Simulation summary

| Compound | Space group | Method | Formation energy [eV per atom] |
|---|---|---|---|
| Mo3Sb4Te3 | Im-3m, No. 229 | r2SCAN+rVV10 | -0.12 |
| SrHf15O31 | P1, No. 1 | r2SCAN meta-GGA | -3.72 |
| Ta3O7Br | Cmcm, No. 63 | r2SCAN meta-GGA | -2.86 |
| La4CuAl3O12 | R-3c, No. 167 | r2SCAN meta-GGA | -3.25 |